r²SCAN predicts that ScHfAl (P63/mmc, #194) has a magnetic moment of 0.00 μ_B/atom.
HSE06 predicts that CsMgInAs2 (C2/m, #12) has a theoretical min. direct gap of 1.40 eV and a theoretical Eg^SOC of 1.31 eV.
r²SCAN predicts that La2PtAgGe4 (Amm2, #38) has a stiffness coefficient c11 of 139 GPa, a stiffness coefficient c12 of 58.5 GPa, a stiffness coefficient c13 of 79.5 GPa, a stiffness coefficient c22 of 128 GPa, a stiffness coefficient c23 of 68.8 GPa and a stiffness coefficient c33 of 153 GPa.
r2SCAN+rVV10 gives MgTi8S16 (P-3m1, #164) an average Bader volume per Mg atom of 5.5 Å³, an average Bader volume per Ti atom of 8.8 Å³ and an average Bader volume per S atom of 25.1 Å³.
r²SCAN predicts that La4CuAl3O12 (Im-3m) has a bandgap pressure coefficient αP of 10.1 meV/GPa, a theoretical dE_g/d ln V of -2.08 eV, a d ln M/d ln V of 0.04 and an inverse volume compressibility of 206 GPa.
r²SCAN gives Sr2InSn2 (C2/m, #12) an incompressibility of 37 GPa.
r²SCAN gives KV2SbO8 (C2/m, #12) a zz component of the K electric-field-gradient tensor in its principal axis system of -2.15 ×10²¹ V/m², a ηQ(K) of 0.27, a K quadrupolar coupling magnitude of 3.14 MHz, a highest pure quadrupole resonance frequency of potassium of 1.59 MHz, a zz component of the V electric-field-gradient tensor in its principal axis system of -2.58 ×10²¹ V/m² and a ηQ(V) of 0.77.
r²SCAN gives Ni3GeP (Cm, #8) an interband contribution to ε2 at 3 eV of 12 and an interband contribution to ε2 at 5 eV of 11.
r²SCAN gives Cs2UO4 (I4/mmm, #139) a stiffness coefficient c11 of 138 GPa, a stiffness coefficient c12 of 28.0 GPa, a stiffness coefficient c13 of 20.9 GPa, a stiffness coefficient c33 of 52.7 GPa, a stiffness coefficient c44 of 11.5 GPa and a stiffness coefficient c66 of 38.1 GPa.
r²SCAN predicts that Rh2AuGe4 (R-3m, #166) has a formation enthalpy of -0.23 eV per atom.
r2SCAN + spin-orbit coupling gives LiAg5Br2Cl4 (Amm2) a r2SCAN+SOC band gap of 1.67 eV.
r²SCAN gives ZnAl2(SeO3)4 (Pc, #7) a number of electrons in occupied 2p states per O atom of 5.0 and an O 2p-band center vs. VBM (occupied states) of -3.07 eV.
r²SCAN predicts that ordered Ba0.1Sr0.6Ca0.3 (P-1, #2) has a number of electrons in occupied 5p states per Ba atom of 6.0 and an occupied Ba 5p band center relative to the Fermi level of -14.52 eV.
r2SCAN+U gives Cu3CdFe4O12 (Im-3) a stiffness coefficient c11 of 321 GPa, a stiffness coefficient c12 of 145 GPa and a stiffness coefficient c44 of 85.8 GPa.
r2SCAN+rVV10 gives CsGdHgS3 (Cmcm, #63) an effective mass of electrons of 0.40 m_e.
r²SCAN predicts that Mo2Fe5AlB2 (P4/mbm, #127) has a largest sphere-integrated spin magnetic moment of 1.14 μ_B.
r2SCAN+rVV10 predicts that Y5Ga2Sb2 (Cmce, #64) has a formation enthalpy of -1.02 eV per atom.
r2SCAN+U predicts that Rb4InU3O12 (I4/mmm, #139) has an electron DOS effective mass of 19 m_e, a NC (300 K) of 2e+21 cm^-3, an energy separation to the next conduction band of the same spin of 0.00 eV, an energy offset to the CBM of the other spin channel of 0.02 eV, a mh* (DOS) of 13 m_e and an effective density of states for holes at T = 300 K of 1.2e+21 cm^-3.
r²SCAN gives Rh2PtAl (Cmmm, #65) an interband ε2 averaged over 800–2500 nm of 44.
r2SCAN+rVV10 gives ordered Ba0.8Ca0.2Se (R-3m, #166) a volume of 33.9 Å³ per atom.
r²SCAN gives Na2TaNbN4 (P2/m, #10) an effective mass of electrons of 0.70 m_e.
r2SCAN+rVV10 predicts that BaBiAs (C2/m, #12) has a CIELAB lightness L* of 69, a colour parameter a* of -2, a CIELAB yellow-blue coordinate b* of 4 and a CIELAB chroma of 4.
r²SCAN gives CaScPd2Ga2 (P-3m1, #164) an interband contribution to ε2 at 3 eV of 10 and an interband contribution to ε2 at 5 eV of 6.2.
r²SCAN gives K2(O2)Cl (I4/mmm, #139) an effective mass of conduction electrons within the a–b plane of 10 m_e and an electron m* (∥ c) of 6.6 m_e.